bare ruthenium (0001) substrate compared with AlN(0001) whose uppermost Al sites are 75% NH2-capped and 25% NH3-capped, initial uptake of bis(ethylcyclopentadienyl)ruthenium after the inhibitor acetic acid (100 Pa; a full layer wherever it stays), precursor at 10 Pa; transition-state theory on r²SCAN+rVV10 (no better than guessing on published processes) (remark: this method missed its lab check on sticking probabilities; first steps on ideal surfaces, not a film's selectivity; this approach missed its lab check on selectivity; uptake on AlN may be too low; uptake on Ru(0001) is rough); log10 of the uptake rate on Ru(0001) over that on AlN (150 °C) -2.6; log10 of the uptake rate on Ru(0001) over that on AlN (250 °C) -2.3; log10 of the uptake rate on Ru(0001) over that on AlN (350 °C) -2.1